DFT results

According to ωB97X-D3(BJ), the formation of ReF5 and SiCl3F from ReF6 and SiCl3 via gas-phase abstraction has a Re-F distance (reacting bond in the first reactant) of 1.82 Å, a Re-F Mayer bond order (reacting bond in the first reactant) of 1.07 and a Hirshfeld charge on the Re in the first reactant of 0.92 e.